Computed values

Compound  Symmetry  Case  Theory  Result
Mg2NiNb2O8  C2/c  -  r²SCAN+U and HSE06  static relative permittivity 14.9
Gd3ScO6  R-3  -  DFT-PBEsol  wavenumber of the most intense infrared band 313 cm^-1; absolute infrared intensity of the most intense band 2537 km/mol; combined IR intensity of all vibrational modes 9264 km/mol; highest polar LO phonon frequency 606 cm^-1
CdSO4  Cmcm  free holes  HSE06 + spin-orbit coupling  (PF/τ)_max (300 K) 12 ×10¹⁰ W/(m K² s); (PF/τ)_max (600 K) 30 ×10¹⁰ W/(m K² s); (PF/τ)_max (900 K) 40 ×10¹⁰ W/(m K² s)
Sr3Ge2B6O16  P-1  -  DFT-r2SCAN  B–O nearest-neighbor distance 1.34 Å; Ge–O nearest-neighbor distance 1.74 Å; Sr–O nearest-neighbor distance 2.52 Å